Simulation summary

crystal, symmetry, case, functional, remark, ⟨ε∞⟩, static refractive index n(0) averaged over directions
cubic CsYbCl₃, -, uniaxial [110] strain of +1.6%, DFT-r2SCAN, doubtful, 3.094, 1.759
Ba2SnGeO6, P21, -, DFT-r2SCAN, -, 3.263, 1.806
CdZn2SSe2, Cm, +2% uniaxial strain along [100], r²SCAN+D3(BJ)-ATM, -, 6.182, 2.486
tetragonal Rb₅LiSOTe, P4mm, -, r²SCAN+D3(BJ)-ATM, -, 2.966, 1.722